* CaTa2F12 (R-3, rhombohedral): r2SCAN+rVV10 ΔH_f -3.7 eV/atom